First-principles data

| Compound | Space group | Method | Calculated difference between the direct and fundamental G0W0 band gaps without excitonic effects [eV] |
|---|---|---|---|
| MgAl2GeN4 | I-42m | G0W0@r2SCAN | 0.00 |
| MgGaF5 | C2221 | G0W0@r2SCAN | 0.11 |